* AlN (wurtzite), Zn content 16.7% and Zr content 16.7% of cation sites, +3% biaxially strained (0001) film, disorder represented by a single Al32Zn8Zr8N48 SQS, concerted polarization flip through the flat-layered hexagonal structure: LDA (remark: not checked against measurements) energy barrier for polarization reversal 120.9 meV per formula unit, energy offset of the reversed-polarization state from the starting state, without dopant migration -6.7 meV per formula unit, P_s = ΔP/2 along the c axis 99.7 μC cm⁻²
* wurtzite ZnO with Hf on 2.08% of the cation sites and compensating vacancies on 2.08% of the cation sites, stress-free, one quasi-random Zn46HfO48 cell, lowest unconstrained path found for polarization reversal in 48 formula units: PBEsol (remark: not checked against measurements) energy barrier for polarization reversal 50.2 meV per formula unit
* polar Pca2₁ phase of Hf0.5Zr0.5O2 with 6.25 cat.% Mg and compensating vacancies on 3.12% of O sites, (001) film, +2% biaxial strain, one Hf15Zr15Mg2O62 SQS, lowest-barrier unconstrained switching path found, 32 f.u.: LDA (remark: not checked against measurements) energy barrier for polarization reversal 22.2 meV per formula unit
* wurtzite GaN with Li on 2.08% of the cation sites and Ti on 4.17% of the cation sites, stress-free, one quasi-random Ga45Ti2LiN48 cell, uniform polarization reversal through the layered hexagonal structure: HSE06 on r²SCAN+rVV10 geometries (remark: not checked against measurements) energy barrier for polarization reversal 420.8 meV per formula unit
* w-ZnO:Ca with Ca at 8.33% of cation sites, +3% biaxially strained (0001) film, disorder represented by a single Zn44Ca4O48 SQS, concerted polarization flip through the flat-layered hexagonal structure: r2SCAN (remark: not checked against measurements) energy barrier for polarization reversal 98.0 meV per formula unit, energy offset of the reversed-polarization state from the starting state, without dopant migration 0.0 meV per formula unit, P_s = ΔP/2 along the c axis 66.5 μC cm⁻²
* AlN (wurtzite), Mg content 16.7% and Zr content 16.7% of cation sites, 0% biaxially strained (0001) film, disorder represented by a single Al32Mg8Zr8N48 SQS, concerted polarization flip through the flat-layered hexagonal structure: r²SCAN+rVV10 (remark: not checked against measurements) energy barrier for polarization reversal 255.5 meV per formula unit, energy offset of the reversed-polarization state from the starting state, without dopant migration -6.0 meV per formula unit, P_s = ΔP/2 along the c axis 114.9 μC cm⁻²
* AlN (wurtzite), Ca content 8.33% and Ti content 8.33% of cation sites, (0001) film, +3% biaxial strain, one Al40Ca4Ti4N48 SQS, lowest-barrier unconstrained switching path found, 48 f.u.: PBEsol (remark: not checked against measurements) energy barrier for polarization reversal 57.5 meV per formula unit
* wurtzite AlN:Mg,Hf (12.5 cation% Mg, 12.5 cation% Hf, substituted only in every second basal plane), zero stress, Al36Mg6Hf6N48 supercell, lowest-energy unconstrained polarization switching path found for 48 formula units: r2SCAN (remark: not checked against measurements) energy barrier for polarization reversal 72.9 meV per formula unit
* polar Pca2₁ phase of Hf0.25Zr0.75O2 with 6.25 cat.% Al and compensating vacancies on 1.56% of O sites, unstressed, one Zr23Hf7Al2O63 SQS, uniform polarization inversion, SA-type oxygen displacement across the cation planes, Pbcm structure on the path: LDA (remark: not checked against measurements) energy barrier for polarization reversal 128.3 meV per formula unit, energy offset of the reversed-polarization state from the starting state, without dopant migration 12.7 meV per formula unit, P_s = ΔP/2 along the c axis 72.1 μC cm⁻²
* polar Pca2₁ phase of HfO2 with 12.5 cat.% Y and compensating vacancies on 3.12% of O sites, (111) epitaxial film, biaxial strain of 0%, alloy modelled by one Hf28Y4O62 SQS, spatially uniform switching by oxygen transit through the metal planes, via Pbcm: HSE06 on r²SCAN+rVV10 geometries (remark: not checked against measurements) energy barrier for polarization reversal 206.1 meV per formula unit
* w-ZnO:Be with Be at 8.33% of cation sites, 0% biaxially strained (0001) film, disorder represented by a single Zn44Be4O48 SQS, concerted polarization flip through the flat-layered hexagonal structure: r2SCAN (remark: not checked against measurements) energy barrier for polarization reversal 239.6 meV per formula unit, energy offset of the reversed-polarization state from the starting state, without dopant migration 0.0 meV per formula unit, P_s = ΔP/2 along the c axis 87.3 μC cm⁻²
* polar orthorhombic (Pca21) Hf0.5Zr0.5O2 with Y on 9.38% of the cation sites and V on 9.38% of the cation sites, zero stress, one Hf13Zr13Y3V3O64 SQS supercell, coherent switching path through the t-phase: r²SCAN+rVV10 (remark: not checked against measurements; the polar phase is strongly distorted) energy barrier for polarization reversal 30.2 meV per formula unit, energy offset of the reversed-polarization state from the starting state, without dopant migration 9.4 meV per formula unit, P_s = ΔP/2 along the c axis 36.8 μC cm⁻²